At the DFT (PBE) level, NiCuAl (100) (No. 44) (4.1 Å thick) shows a work function of 4.4 eV.
According to DFT (PBEsol), TiTaSi₂ (100) (No. 71) (8.9 Å thick) has a work function of 4.2 eV.
At the DFT (PBEsol) level, FeCoB₂ (010) (No. 26) (11.7 Å thick) shows a work function of 4.8 eV.
According to DFT (PBE), W₃GeSi₅ (010) (No. 42) (13.8 Å thick) has a work function of 4.4 eV.